Computed values

Calculations on As substituting for Al in β-Al2TiO5 (space group Cmcm) (1 in 12) with HSE yield a calculated largest gap near EF of 2.720 eV and a calculated E_LUMO − E_HOMO of 2.720 eV.
Calculations on an ordered Hf0.75Zr0.25Fe(110) slab (space group P4/mmm) (slab thickness = 6.6 Å) with r²SCAN yield an average nearest-neighbor distance of 2.691 Å, a slab thickness between the outermost nuclei of 4.811 Å and a shortest interatomic distance of 2.667 Å.
With r²SCAN, we obtain for a neutral Ge monovacancy (site 5 of 7) in Ge7C (space group Imm2) (32 atoms/cell) a maximum change in position of a host atom of 0.576 Å.
Calculations on a neutral La monovacancy in La2YSb2 (lanthanum yttrium antimonide) (space group P4/mbm) (30 atoms/cell) with optB88-vdW yield a density of states within about 0.4 eV of the Fermi energy of 0.861 states/eV per atom.
Calculations on a neutral Pd monovacancy in intermetallic YPdGa2Al4 (space group P4/mmm) (32-site supercell, all Δμ = 0 relative to the elemental phases) with TM (remark: doubtful: it includes the strain energy of another functional's geometry) yield an E_form of 3.0 eV.
With r²SCAN, we obtain for vanadium substituting for Ta in TaTe4 (tantalum telluride) (space group P4/mcc) (1/8 substitution) (remark: doubtful: the moment doesn't fit the electron count, so bands are partly filled on this k-mesh) a total spin magnetic moment of the cell of 1.748 μ_B and a highest spin moment of any atom of 1.834 μ_B.
Calculations on a (010)-oriented surface of CdSnO3 (cadmium tin oxide) (space group P21/m) (slab thickness = 11.4 Å) with r²SCAN yield an electron affinity χ of 4.8 eV.
With r2SCAN+SOC, we obtain for Ag substituting for Bi (next to 6 Cu) in intermetallic AuCu5Sn4Bi2 (space group P3m1) (1/6 substitution) (remark: doubtful: it includes the strain energy of another functional's geometry) a substitutional energy of 0.3 eV.
With GGA-PBEsol, we obtain for intermetallic Ca3Sn5 (space group Cmcm) a ΔHf of -0.6 eV per atom.
With DFT-LDA, we obtain for Pb substituting for Sn in VSnO2 (vanadium tin oxide) (space group R-3m) (x_Pb = 25%) a density of states within about 0.4 eV of the Fermi energy of 0.755 states/eV per atom, a spin polarisation in the vicinity of the Fermi level of 81.06 %, a total spin magnetic moment of the cell of 7.232 μ_B and a highest spin moment of any atom of 1.555 μ_B.
Calculations on B2NP (space group P-4m2) with DFT-LDA (remark: doubtful: it includes the strain energy of another functional's geometry) yield a ΔHf of -0.6 eV per atom.
Calculations on a neutral Se-on-S antisite (site 2 of 5) in Zn8S5SeTe2 (space group P3m1) (48-atom cell) with HSE yield a calculated largest gap near EF of 1.286 eV and a calculated E_LUMO − E_HOMO of 1.286 eV.
With r2SCAN+D3(BJ), we obtain for P substituting for Se (3-fold site) in BiSb5Se2Te7 (space group P3m1) (1/6 substitution) (remark: doubtful) a substitutional energy of 1.2 eV.
With GGA-PBEsol, we obtain for a slab model of the (100) surface of intermetallic Zn2In3 (t ≈ 11 Å, outermost In atoms replaced with Al) a workfunction of 4.3 eV.
Calculations on U2W (space group I4/mmm) with HSE yield a calculated bandgap of 0.0 eV.
With rVV10, we obtain for ordered In0.25Ga0.75Se (space group P2/m) a volume per atom of 27 Å³/atom.
Calculations on a (11-20)-oriented surface of FrCrSe2 (francium chromium selenide) (space group R-3m) (slab thickness = 7.7 Å) with HISS yield an ionisation energy of 4.0 eV.
Calculations on Nb8SnAu3C4 (space group Imm2) with GGA-PBEsol yield a ΔHf of -0.5 eV per atom.
Calculations on ZrInSeS (space group R3m) with PET-OMat-S (machine-learned potential) yield a polycrystalline shear modulus in the Voigt-Reuss-Hill approximation of 15.40 GPa, a modulus of elasticity (Hill average) of 39.37 GPa, an elastic tensor component C11 of 85.74 GPa, an elastic tensor component C12 of 24.76 GPa, an elastic tensor component C13 of 11.34 GPa and an elastic tensor component C33 of 33.20 GPa.
With HSE, we obtain for Pt substituting for Ag (10-fold site) in intermetallic CaAg6Ga4 (space group P-6m2) (1/18 substitution) (remark: doubtful: it includes the strain energy of another functional's geometry) a substitutional energy of -1.4 eV.
Calculations on intermetallic TiNbAl6 (space group C2/m) with WC (remark: doubtful: it includes the strain energy of another functional's geometry) yield a ΔHf of -0.4 eV per atom.
Calculations on an ultrathin sheet of WMoS2Se2 (space group Pmc21) (2 ML) with r2SCAN+D3(BJ) yield a directionally averaged hole effective mass (harmonic mean) of 1.160 m0.
With r²SCAN, we obtain for Al2B2PAs3 (space group P1) a volume per atom of 18 Å³/atom.
With rVV10, we obtain for a neutral Ca monovacancy in perovskite CsCaH3 (40 atoms/cell) a calculated largest gap near EF of 2.839 eV and a calculated E_LUMO − E_HOMO of 0.000 eV.